Calculated properties

Q: What does PBE give for rhombohedral B6Sb (space group #166)?
A: The energy of formation is 0.03 eV/atom.

Task: estimate the PET-OMat-S (machine-learned potential) result for RuNiSi4 (space group R-3m).
Answer: shear modulus (Hill average) 31.95 GPa, Young's modulus (Hill average) 89.50 GPa, elastic constant C11 185.2 GPa, elastic constant C12 132.1 GPa, elastic constant C13 123.9 GPa and elastic constant C33 226.4 GPa

Task: estimate the LDA result for a 2D sheet of WSeTe (-0.5% equibiaxial in-plane strain).
Answer: energy relative to the unstrained cell 1.001 meV/atom and mean in-plane stress, positive in tension -0.720 N/m

Q: What does r2SCAN give for monoclinic Pb5SnS4Se2 (space group #12) (ε_[010] = +3%, uniaxial)?
A: The calculated band gap is 0.33 eV.